Calculated properties

CH3NH3TlGe2Cl6 (P1) by HSE -> theoretical band gap 3.8 eV
TiMoC2 (R3m) by r²SCAN -> theoretical band gap 0.0 eV
La2N2S (C2/c) by HSE -> theoretical band gap 1.3 eV
Li2MgZr2N4 (R-3m) by HSE -> theoretical band gap 2.4 eV
PrIrTe (F-43m) by HSE (remark: 4f levels left out) -> theoretical band gap 0.3 eV
Zn2Ta2NF11 (C2) by HSE -> theoretical band gap 5.1 eV
Cu2CdSiSe2S2 (Pmn21) by HSE -> theoretical band gap 1.9 eV
NaY11Zr3TcO24 (P1) by HSE -> theoretical band gap 2.0 eV